Computed values

HfZr₂N₃ (space group P6̄m2), neutral vacant Zr site (Va_Zr) (site 3 of 3), 48-atom simulation cell
functional: r2SCAN
mean density of states in a window of roughly ±0.4 eV centred on EF: 0.248 states/eV per atom